Simulation summary

SevenNet-l3i5 (machine-learned potential) run on BaRhBiO6 (space group P312) finished: elastic constant C44 = 31.64 GPa, Poisson's ratio (Hill average) = 0.316, longitudinal speed of sound in a polycrystal = 4.339 km/s, transverse speed of sound in a polycrystal = 2.250 km/s, elastic Debye temperature = 292.3 K
r2SCAN+D3(BJ) run on LiLuS2 (space group I41/amd), (101) surface, 9.5 Å film finished: electron affinity = 3.2 eV
HISS run on Zr5Ir3 (space group P63/mcm) finished: density of states within about 0.4 eV of the Fermi level = 0.658 states/eV per atom
r2SCAN+rVV10 run on CuBiSeTe (space group R-3m), sheet, 2 layers finished: ionization potential = 5.3 eV
TM run on Bi3Sr4Ba2O2 (space group I4/mmm), (100) surface, t_film = 7.6 Å finished: calculated band gap = 0.0 eV
r2SCAN-L run on RhTi2S4 (space group C2/m) finished: density of states within about 0.2 eV of the Fermi level = 0.554 states/eV per atom
BEEF-vdW run on kesterite-type SnZnCu2S4, Rh replacing Zn (RhZn), site fraction 1/4 (remark: doubtful) finished: substitution energy = 2.1 eV
rev-vdW-DF2 run on Nb2W2S7Te (space group Cm), Bi substituting for Nb (6-fold site), 1 in 8 (remark: doubtful: the cells may differ in a second way, such as a distortion that only some of them made, so their differences needn't come from the stated change) finished: density of states within about 0.4 eV of the Fermi level = 0.393 states/eV per atom
DFT-r2SCAN run on CuAuZr (space group I4mm), (100) surface, t_film = 5.1 Å finished: density of states within about 0.2 eV of the Fermi level = 0.655 states/eV per atom
DFT-HSE06 run on InAgS2 (space group Pmn2_1), P replacing S (PS) (next to 1 Ag and 3 In), site fraction 1/16 (remark: doubtful: it includes the strain energy of another functional's geometry) finished: substitution energy = 1.1 eV
PBEsol+DMFT run on Cu3Sr2O5 (space group Cmmm), Br replacing O (BrO) (site 1 of 3), 20% Br doping finished: largest lasting moment of a d shell in the paramagnet = 0.287 μB, largest instantaneous moment of a d shell = 0.896 μB
DFT-HSE06 run on PdIrBaO6 (space group P312), (11-20) surface, t_film = 5.2 Å (remark: doubtful: it includes the strain energy of another functional's geometry) finished: surface energy = 1.0 J/m2
DFT-r2SCAN run on Cs4HF3 (space group Pm-3m), neutral H vacancy (VH), 32-atom supercell, referenced to the pure elements finished: formation energy = 1.0 eV
HSE03 run on GdCuCd (space group P-62m) finished: magnetic moment = 2.5 μB/atom
BEEF-vdW run on Y2Ir3Ga (space group P63/mmc), neutral Y vacancy, 36-atom cell, from the pure elements (remark: doubtful: it includes the strain energy of another functional's geometry) finished: formation energy = 3.1 eV
DFT-PBEsol run on Pb2RuLiO6 (space group P2_1/c), Cl replacing O (ClO) (site 3 of 3), site fraction 1/24 (remark: doubtful) finished: substitution energy = 1.1 eV